Calculated properties

1. underdense amorphous InGaZnO4 of density 5.53 g/cm³, O atom (neighbours Zn at 1.91 Å (which has 4 O), In at 2.04 Å (4 O), In at 2.09 Å (4 O); 1.81 Å from the defect) at an O vacancy (charge +1; the missing O was bonded to 3 In and 1 Zn; nearest metals In at 1.9 Å, Zn at 2.2 Å, In at 2.5 Å, In at 2.8 Å and In at 2.9 Å): HSE06 on r2SCAN geometries (remark: a learned potential made the glass; this form is never the stable one in HSE06) net s spin on the atom (in its PAW sphere) 0.010 electrons, net p spin on the atom (in its PAW sphere) 0.046 electrons